r2SCAN predicts that ZrSnTe4 (I-4) (remark: doubtful) has an εs of 13.9.
PBEsol+D4 predicts that rock-salt ZnO (Fm-3m) (-1.5% uniaxial strain along [111], other dimensions held) has an εs of 23.0. In experiments on unstrained ZnO (P63mc), the static permittivity is 8.75.
PBEsol predicts that Be3CdS2Se2 (R3m) (on the lattice of Be3ZnS2Se2) has an εs of 9.0.
PBEsol gives Al2SnSe (I-42d) (+3% biaxial strain in the (110) plane, other dimensions held) (remark: doubtful) an εs of 18.2.
r2SCAN predicts that Cs3RbN6Br2 (P4) (on the lattice of Cs3RbN6I2) has an εs of 8.8.
PBEsol gives Cd5ZnSSe5 (R3) (remark: doubtful) an εs of 10.7.
PBEsol predicts that NaLiTe (F-43m) has an εs of 8.5.
PBEsol gives ScZnRhO4 (Imma) (remark: doubtful) an εs of 15.6.
r2SCAN gives BaPtWO6 (P312) an εs of 14.3.
r²SCAN+D3(BJ) predicts that CaHfO3 (R-3) has an εs of 12.8.
PBEsol predicts that zinc-blende ZnS (F-43m) (+4.5% shear strain between [110] and [001]) has an εs of 9.0. In the lab, unstrained ZnS (β, F-43m) shows a static permittivity of 8.3.
PBEsol gives Ga2AlB2N5 (R3m) an εs of 11.4.
PBEsol predicts that LN-type ZnTiO3 (-3% uniaxial strain along [0001]) has an εs of 41.3. In the lab, unstrained ZnTiO3 (ilmenite, R-3) shows a static permittivity of 19 (ceramic, microwave, 10 GHz).
r2SCAN gives Sr2CdSe2F2 (P-4m2) (on the lattice of Ba2CdSe2F2) an εs of 18.8.
r2SCAN gives HfSn3O8 (P-4m2) (-1.5% uniaxial strain along [001], other dimensions held) an εs of 9.4.
r²SCAN+D3(BJ) gives YSF (Pnma) (-3% biaxial strain in the (001) plane, other dimensions held) an εs of 10.6.